DFT results

rhombohedral Ti4InCuSe8 (space group #160) by DFT-r2SCAN → magnetic ordering temperature in the mean-field approximation 601 K, Θ_CW 437 K, magnon bandwidth W 502 meV, spin-wave velocity v_sw (maximum) 4.4 km/s
rhombohedral NiTeF2 (space group #166) by DFT-r2SCAN → magnetic ordering temperature in the mean-field approximation 13 K, Θ_CW 13 K
hexagonal CrBeY3S7 (space group #173) by DFT-r2SCAN → magnetic ordering temperature in the mean-field approximation 200 K, Θ_CW -172 K
hexagonal AlMnLa3Se7 (space group #173) by DFT-r2SCAN → magnetic ordering temperature in the mean-field approximation 293 K, magnon bandwidth W 30 meV, spin-wave velocity v_sw (maximum) 15 km/s
Nb3Co4B7 (space group Cmcm) by DFT-r2SCAN → magnetic ordering temperature in the mean-field approximation 85 K
tetragonal AlMn5Cr4 (space group #123) by DFT-r2SCAN → magnetic ordering temperature in the mean-field approximation 1830 K, Θ_CW -3550 K
hexagonal FeZr6Si2 (space group #189) by DFT-r2SCAN → magnetic ordering temperature in the mean-field approximation 280 K, Θ_CW 280 K
tetragonal RuCuSr2O6 (space group #87) by DFT-r2SCAN → magnetic ordering temperature in the mean-field approximation 108 K, Θ_CW 42 K
orthorhombic Ti2Sc (space group #63) by DFT-r2SCAN (remark: The state that began with all its spins parallel has moments of quite other sizes and reversed spins on Ti2, and lies 18 meV per spin above this order in r2SCAN, which is far less than spins in those directions do in the model. So its spins don't follow the model, and none of these values can be relied on) → magnetic ordering temperature in the mean-field approximation 635 K, magnon bandwidth W 420 meV, spin-wave velocity v_sw (maximum) 160 km/s
tetragonal MgScY4 (space group #123) by DFT-r2SCAN → magnetic ordering temperature in the mean-field approximation 586 K, Θ_CW 99 K
orthorhombic TaFeO4 (space group #30) by DFT-r2SCAN → magnetic ordering temperature in the mean-field approximation 370 K, spin-wave velocity v_sw (maximum) 18 km/s
trigonal Mn2CuO6 (space group #162) by DFT-r2SCAN → magnetic ordering temperature in the mean-field approximation 585 K, Θ_CW 585 K, quadratic spin-wave dispersion coefficient 994 meV Å², exchange stiffness coefficient 14 pJ/m